Simulation summary

Within DFT (PBEsol), trigonal ordered Ga0.5Al0.5N (space group P3m1, no. 156) (P3m1 ordering, 50% unlike pairs) is found to have a volume of 10.9 Å³ per atom.
Within DFT (PBEsol), cubic KCaZrBiO6 (space group F-43m, no. 216) is found to have a volume of 14.1 Å³ per atom.
Within MACE-MPA-0 (machine-learned potential), monoclinic Ga4Al3N4Sb3 (space group Cm, no. 8) (remark: doubtful: it relaxed to a cell whose proportions differ from the given one's by over 8%) is found to have a volume of 17.1 Å³ per atom.
cubic InPb intermetallic (space group Pm-3m, no. 221) was studied in DFT (PBE), where its volume equals 29.6 Å³ per atom.